Computed values

the O-site Cl dopant in a-Ga2O3 (site average) was studied in HSE06 (remark: a learned potential made the glass; not checked against measurements), where its Fermi level, counted upwards from the conduction band minimum, at which the ion takes two electrons and parts into a neutral O vacancy and a distant ion (charge +1) equals -0.41 eV.
Cl on O's site in amorphous InGaZnO4 (at an O site originally bonded to Zn at 1.91 Å, In at 2.16 Å, In at 2.16 Å, In at 2.29 Å) was studied in HSE06 (relaxed in HSE06) (remark: a learned potential made the glass; not checked against measurements; one site in one model), where its Fermi level, counted upwards from the conduction band minimum, at which the ion takes two electrons and parts into a neutral O vacancy and a distant ion (charge +1) equals 0.44 eV.